* ZrTi<sub>2</sub>NbN<sub>4</sub> [R3m]: SOGGA DOS within ~0.2 eV of E<sub>F</sub> 0.402 states/eV per atom